Computed values

1. step in which adsorbed N2H4 and adsorbed F react to give adsorbed NH2NH and adsorbed HF on W(110): optB88-vdW//rev-vdW-DF2 (remark: not checked against measurements) ΔEr (each adsorbed species calculated separately) 0.34 eV
2. H-transfer step from adsorbed CH2CC to the Co(0001) surface, CH2CC* → CHCC* + H*: rev-vdW-DF2 (remark: not checked against measurements) ΔEr (each adsorbed species calculated separately) 0.12 eV
3. H-transfer step from adsorbed SiHF3 to the Ru(0001) surface, SiHF3* → SiF3* + H*: RPBE//rev-vdW-DF2 (remark: not checked against measurements) ΔEr (each adsorbed species calculated separately) -1.04 eV
4. reaction Co(tmeda)Cl2* + SiI3* → Co(tmeda)Cl* + SiClI3* on Si-terminated CoSi2(111), tmeda: tetramethylethylenediamine: rev-vdW-DF2 (remark: this method puts whole depositions too far uphill) ΔEr (each adsorbed species calculated separately) 0.05 eV
5. H-transfer step from adsorbed CH2C to the Rh(211) surface, CH2C* → CHC* + H*: r2SCAN+rVV10//rev-vdW-DF2 (remark: not checked against measurements; the slab's lower magnetic state isn't used) ΔEr (each adsorbed species calculated separately) -0.59 eV
6. BPSG (Si28B6P4O75 model, Si:B:P = 14:3:2), reaction B-O + HF → B-F + H-O of one molecule with one B-O bond, one representative 1.36 Å B–O bond in a 127° B–O–Si linkage, with 3 O ligands on the attacked B and 1 B and 1 Si on the leaving O: r2SCAN+rVV10 (remark: this method missed its lab check on reaction energies; the glass is a bond-switching model; the attacked bond doesn't fully break) reaction energy relative to the gas-phase molecule and the pristine glass (negative = exothermic) -0.34 eV
7. BN* → B* + N* on Co/Si-terminated CoSi(100): rev-vdW-DF2 (remark: not checked against measurements) ΔEr (each adsorbed species calculated separately) 1.37 eV
8. F-transfer step from adsorbed CF3 to the Ir(211) surface, CF3* → CF2* + F*: RPBE//rev-vdW-DF2 (remark: not checked against measurements) ΔEr (each adsorbed species calculated separately) -0.70 eV
9. Cl-transfer step from adsorbed Mo(CH3)Cl to the Mo(321) surface, Mo(CH3)Cl* → Mo(CH3)* + Cl*: optB88-vdW//rev-vdW-DF2 (remark: this method puts whole depositions too far uphill) ΔEr (each adsorbed species calculated separately) -0.30 eV
10. reaction Mo(N(CH3)2)4* → Mo(N(CH3)2)3* + N(CH3)2* on Si-terminated hexagonal MoSi2(10-11): r2SCAN+rVV10//rev-vdW-DF2 (remark: this method puts whole depositions too far uphill) ΔEr (each adsorbed species calculated separately) -1.71 eV
11. the reaction Ta(N(CH3)2)4(NH)* → Ta(N(CH3)2)3(NH)* + N(CH3)2* on N-terminated ε-TaN(10-11): r2SCAN+rVV10//rev-vdW-DF2 (remark: this method puts whole depositions too far uphill) ΔEr (each adsorbed species calculated separately) -2.11 eV
12. the reaction C2H5* → CH3CH* + H* on Al-terminated Al3Ti(110): optB88-vdW//rev-vdW-DF2 (remark: not checked against measurements) ΔEr (each adsorbed species calculated separately) 0.26 eV
13. β-phase Si3N4(0001) with surface group densities of 6.0 nm⁻² (NH2) and 6.0 nm⁻² (NH), reaction N-H* + N-SiH(NMe2)2* → (N)2SiH(NMe2)* + HNMe2 (later ligand exchange; following N-H* + SiH(NMe2)3 → N-SiH(NMe2)2* + HNMe2; the grafted Si is bonded to one NH of the surface), 1.50 nm² surface cell: rev-vdW-DF2//r2SCAN+rVV10 (remark: not checked against measurements) reaction energy to separated products at the most favorable site found 0.91 eV
14. decomposition of adsorbed Al(CH2CHCH2)(CH3)2 to adsorbed Al(CH2CHCH2)(CH3) and adsorbed CH3 on Al/Ni-terminated NiAl(110): r2SCAN+rVV10//rev-vdW-DF2 (remark: this method puts whole depositions too far uphill) ΔEr (each adsorbed species calculated separately) 0.07 eV
15. otherwise clean Si(001)-2×1, strained by −1.5% in its plane, reaction SiH2* → SiH* + H* (decomposition of an adsorbed fragment; the group's H moves to a surface Si atom that is bonded to its site) bridging neighbouring atoms of two dimers in one row (Si and Si), 2.29 nm² cell: RPBE//r2SCAN+rVV10 (remark: not checked against measurements) reaction energy for forming the product at the most favourable site found -0.44 eV
16. the reaction CH2C* → CHC* + H* on Ni/Si-terminated NiSi(111): optB88-vdW//rev-vdW-DF2 (remark: not checked against measurements) ΔEr (each adsorbed species calculated separately) 0.51 eV
17. dissociation step SiH3N(CH3)2(a) → N(CH3)2(a) + SiH3(a) on the Si-terminated C49-TiSi2(021) slab (bulk cell with a < c < b): optB88-vdW//rev-vdW-DF2 (remark: not checked against measurements; the surface itself rearranges) ΔEr (each adsorbed species calculated separately) -0.69 eV
18. reaction HCN(a) → CN(a) + H(a) on PtSi(011), Si termination, b < a < c axis convention: RPBE//rev-vdW-DF2 (remark: not checked against measurements) ΔEr (each adsorbed species calculated separately) -0.54 eV
19. amorphous SiO2 with 4.1 OH per nm², reaction [C4H9O3P]H* + Hf(MeCp)2Me(OMe) → [C4H9O3P]Hf(MeCp)2(OMe)* + CH4 (Hf(MeCp)2Me(OMe) = methoxo(methyl)bis(methylcyclopentadienyl)hafnium) at a full inhibitor layer of butylphosphonic acid (bound by BuPO3H2 + OH* → PC4H10O3* + H2O; 3.4 per nm²), 1.45 nm² cell: optB88-vdW//r2SCAN+rVV10 (remark: not checked against measurements; a spectator ligand has slipped on or left its metal; one patch of a glass that a learned potential made; the slab has a lower form) reaction energy to the adsorbed products, relative to the separated reactants -2.56 eV
20. hydroxylated m-ZrO2(-111) with 4.5 bridging OH/nm², reaction O-H* + Ru(EtCp)2 → O-Ru(EtCp)* + EtCpH (Ru(EtCp)2 = bis(ethylcyclopentadienyl)ruthenium) at a full inhibitor layer of butanethiol (bound by BuSH + OH* → C4H9S* + H2O; 3.0 per nm²), less one molecule per cell,, 1.33 nm² supercell: optB88-vdW//r2SCAN+rVV10 (remark: not checked against measurements; other bonds change too) reaction energy to the adsorbed products, relative to the separated reactants 0.77 eV, ΔEr for non-interacting reactants going to non-interacting products 0.91 eV
21. TiN(100) (clean surface), reaction [C6H5N]H* + WF6 → [C6H5N]WF5* + HF at a full inhibitor layer of aniline (bound by aniline → C6H6N* + ½ H2; 4.5 per nm²), less one molecule per cell,, 1.78 nm² supercell: rev-vdW-DF2//r2SCAN+rVV10 (remark: not checked against measurements) reaction energy to the adsorbed products, relative to the separated reactants -1.21 eV, ΔEr for non-interacting reactants going to non-interacting products -0.70 eV
22. the reaction NHN* → NH* + N* on Hf/N-terminated HfN(100): optB88-vdW//rev-vdW-DF2 (remark: not checked against measurements; the program warned about an electronic state) ΔEr (each adsorbed species calculated separately) -0.02 eV
23. amorphous Al2O3 with 7.2 OH/nm², reaction EtOH → OEt* + H* (by O-H scission; EtOH = ethanol), 1.11 nm² supercell: HSE06-D3(BJ)//r2SCAN+rVV10 (remark: not checked against measurements; one patch of a glass that a learned potential made; the product is barely a minimum; the slab has a lower form) reaction energy to the adsorbed products, relative to the separated reactants -0.56 eV
24. amorphous InGaZnO4 network, reaction Ga-O + H2 → Ga-H + H-O of one molecule with one Ga-O bond, lowest located in a site search for this bond type: PBE0-D3(BJ) on r2SCAN+rVV10 geometries (remark: the same calculation in r2SCAN+rVV10 missed its lab check on reaction energies; a learned potential made the glass; the search is unsure in glasses with a metal; reducing the cations instead may be far more favourable) reaction energy relative to the gas-phase molecule and the pristine glass (negative = exothermic) -0.27 eV